Within LAK on r2SCAN geometries, In-doped CdTe (F-43m, 4.5×10²⁰ cm⁻³, 3.12% of Cd sites substituted) (periodic array of neutral dopants, at the undoped r2SCAN+rVV10 lattice, no spin-orbit coupling) (remark: not checked against measurements; its carriers are neither clearly free nor bound) is found to have a mean energy of the majority-spin In s level in the conduction band (above the valence band edge) of 1.65 eV, a bottom of the majority-spin In s level in the conduction band (above the valence band edge) of 1.56 eV, a top of the majority-spin In s level in the conduction band (above the valence band edge) of 1.70 eV, a filling of the majority-spin In s level in the conduction band of 93 % and a share on In of the majority-spin In s level in the conduction band of 31 %.

Within HSE06-D3(BJ), the band of the C-H stretch of CH3 bonded to N (the 6th highest in wavenumber of 6 such; one mode per cell) at the reacting site after the step Hf(NMe2)4 → Hf(NMe2)3* + NMe2* on bare (10-10) facet of AlN (0.9 nm² cell) (remark: not checked against measurements; this method's intensities are noisy here, and weak ones by twofold or more; the product may have lower forms) is found to have an infrared intensity (per cell, field normal to the surface) of 34 km/mol.

Within one-shot HSE06 on r2SCAN+rVV10 orbitals and geometries, an unsupported (112) nanosheet comprising 8 cationic layers of t-Hf0.5Zr0.5O2 (P42/nmc) (indexed on a 3.6 × 3.6 × 5.2 Å cell, Hf and Zr in alternate planes, with 1 HCl taken up on each face per 37 Å² cell) (remark: not checked against measurements; it may have no barrier to the lower form; rough, as the bare film leaves this phase; only metastable) is found to have an energy change from the bare film (per HCl taken up, negative if favorable) of -2.092 eV.

Within ωB97X-D3(BJ), the addition reaction MoO2Br2 + HCOOH → MoO(HCOO)(OH)Br2 in the gas phase is found to have a H-O distance (broken bond, in the product) of 2.74 Å, a H-O Mayer bond order (broken bond, in the product) of 0.00, a Mo-O distance (new bond in the product) of 2.05 Å, a Mo-O Mayer bond order (new bond in the product) of 1.00, a H-O distance (new bond in the product) of 0.97 Å and a H-O Mayer bond order (new bond in the product) of 0.91.